| formula | system | theory | remark | shortest O–Ga bond length [Å] | largest bonded O–Ga distance [Å] | d(O–Al_ads) [Å] |
|---|---|---|---|---|---|---|
| pristine β-Ga2O3(010) | surface O atom (bonded to 2 Ga, and to Al of the adsorbate; 0.4 Å above the adsorbate-free surface's top heavy atom) beside reacted AlMe3 (split into C2H6Al (on Ga and O) and CH3 (on Ga)), coverage 0.73 per nm² | r2SCAN+rVV10 | the surface is metastable, as it has a lower form; other products may be lower | 1.89 | 1.91 | 1.81 |